Simulation summary

r2SCAN run on Cu₄ScIn₃Si₄S₁₆ [P-4, No. 81] finished: net spin moment = 0.0 μB/atom
r2SCAN run on CsCuZrSe₂S [Cmcm, No. 63] finished: E_form = -1.4 eV atom⁻¹
r2SCAN+rVV10 run on SrGeTe₂ [P4/mmm, No. 123] finished: net spin moment = 0.0 μB/atom
r2SCAN run on LuScC [R-3m, No. 166] finished: rigidity modulus = 49 GPa, Young's modulus E = 122 GPa
HSE06 run on CsLaCdTe3 [Cmcm] finished: calculated Eg^dir = 2.46 eV
HSE06 run on Hf₂SnO₅ [P-1, No. 2] finished: calculated Eg^dir = 3.04 eV
r2SCAN run on Rb2HgCdF6 [I4/m] finished: average volume per atom = 18 Å³ per atom
r2SCAN run on LaGd₅Al₆O₁₈ [P321, No. 150] finished: E_form = -3.6 eV atom⁻¹